Computed values

According to HSE06 on r²SCAN geometries, the recoil ejection of H from the surface of initially bare amorphous HfO2, then modified (added HF: 10.0 per nm²) (kick along the outward normal to the H atom, which has 1 H-F bond to the surface and lies 2.12 Å below the highest atom, 1.19 nm² cell at 0 K) (remark: not checked against measurements; a learned potential made the glass) has a frozen-atom removal energy (to take neutral H far away with every atom frozen) of 6.44 eV.